rhombohedral Al4GaZn3 in R-3m | DFT (r2SCAN) | energy of formation 0.04 eV per atom
orthorhombic Al5Ti in Cmmm | DFT (r2SCAN) | energy of formation -0.21 eV per atom
rhombohedral LiRbSi2Te3 in R3c | DFT (r2SCAN) | energy of formation -0.38 eV per atom
Mo3N4H in P3m1 | DFT (PBEsol) | energy of formation -0.53 eV per atom
Si2(CN2)N2 in Aea2 | DFT (r2SCAN) | energy of formation -0.77 eV per atom
orthorhombic MgSiAs2 in Pna21 | r²SCANh | energy of formation -0.43 eV per atom
tetragonal Ni3P in I-4 | DFT (r2SCAN) | energy of formation -0.44 eV per atom [measured: formation enthalpy = -50.2 kcal/mol (298 K)]
orthorhombic ordered ZnGa1.25Al0.75O4 in Pmma | DFT (r2SCAN) | energy of formation -2.33 eV per atom